{"formula": "bare (101̄0)-oriented β-Si₃N₄ surface", "case": "surface N atom (bonded to H and 2 Si; 0.1 Å below the adsorbate-free surface's top heavy atom) beside reacted HBr (split into Br (on Si) and H (on N)), adsorbed at a surface density of 0.76 × 10¹⁴ per cm²", "xc": "HSE06 ΔSCF on r2SCAN+rVV10 geometries", "remark": "its lab check passed, but had no case like this; other products may be lower", "N 1s binding energy (referenced to the vacuum level of the adsorbate-free surface, calibrated to one measured line) [eV]": 403.44, "N 1s BE shift from the substrate signal [eV]": -0.15}
{"formula": "(0001)-oriented crystalline SiO₂ (α-quartz) with 9.7 geminal surface hydroxyls per nm²", "case": "N atom (in C4H12N, which has no bond to the surface; bonded to 2 H and 2 C; donating 2 H bonds to O) of reacted HNEt2 (turned into C4H12N (with H from the slab, with no bond to the surface)), adsorbed at a surface density of 0.70 × 10¹⁴ per cm²", "xc": "r2SCAN ΔSCF on r2SCAN+rVV10 geometries", "remark": "its lab check passed, but had no case like this; other products may be lower", "N 1s binding energy (referenced to the vacuum level of the adsorbate-free surface, calibrated to one measured line) [eV]": 406.69}